Relaxed structures from a DFT study of the aqueous cleavage of the Si-O bond of SiF3-OSi(OH)3 (a cluster model of SiO2) by HF2⁻; no further explicit waters

They can include metastable forms and fragments. Learned potentials proposed many of the starting structures.

The reactants' complex (5 F, 4 H, 4 O and 2 Si atoms, charge -1, singlet), relaxed in B3LYP-D4 in a continuum of water:
15
pbc="F F F"
O -1.982 1.533 0.806
Si -0.775 0.471 0.55
O 0.664 1.128 0.909
O -1.065 -0.924 1.321
O -0.856 0.214 -1.082
Si -0.255 0.293 -2.537
F 0.869 -0.797 -2.788
F -1.378 0.049 -3.626
F 0.402 1.701 -2.853
F 2.518 -0.617 1.515
F 1.065 -2.36 1.774
H -2.16 1.833 1.71
H 1.426 0.531 1.137
H -0.306 -1.539 1.509
H 1.832 -1.515 1.655

The products' complex (5 F, 4 H, 4 O and 2 Si atoms, charge -1, singlet), relaxed in B3LYP-D4 in a continuum of water:
15
pbc="F F F"
O 0.583 0.461 1.798
Si 1.629 0.241 0.566
O 3.086 0.299 1.3
O 1.583 1.413 -0.575
O 1.344 -1.165 -0.232
Si -2.286 -0.235 -0.737
F -1.123 0.738 -1.352
F -2.586 -0.847 -2.26
F -3.809 0.319 -0.62
F -1.935 -1.722 -0.183
F -1.949 0.398 0.804
H -0.369 0.453 1.57
H 3.884 0.174 0.765
H 0.785 1.436 -1.128
H 1.164 -1.964 0.285

An intermediate (5 F, 4 H, 4 O and 2 Si atoms, charge -1, singlet), relaxed in B3LYP-D4 in a continuum of water:
15
pbc="F F F"
O 0.982 -1.866 1.206
Si 0.178 -1.057 0.044
O -0.387 -2.265 -0.889
O 1.202 -0.081 -0.818
O -0.996 -0.116 0.637
Si -1.549 1.434 0.793
F -2.859 0.933 1.717
F -2.573 2.054 -0.318
F -1.031 2.362 2.034
F -0.244 2.057 -0.144
F 3.296 -0.54 -2.092
H 1.432 -1.366 1.902
H -0.877 -2.048 -1.696
H 0.951 0.867 -0.785
H 2.475 -0.368 -1.59

An intermediate (5 F, 4 H, 4 O and 2 Si atoms, charge -1, singlet), relaxed in B3LYP-D4 in a continuum of water:
15
pbc="F F F"
O 0.834 0.483 2.2
Si 1.299 0.343 0.648
O 2.82 -0.209 0.768
O 1.202 1.708 -0.226
O 0.329 -0.756 -0.175
Si -1.629 -0.385 -0.724
F -0.962 0.875 -1.645
F -1.327 -1.447 -1.977
F -3.191 -0.05 -1.153
F -2.006 -1.668 0.284
F -1.61 0.652 0.609
H -0.109 0.667 2.342
H 3.383 -0.24 -0.02
H 0.465 1.734 -0.87
H 0.503 -1.706 -0.061
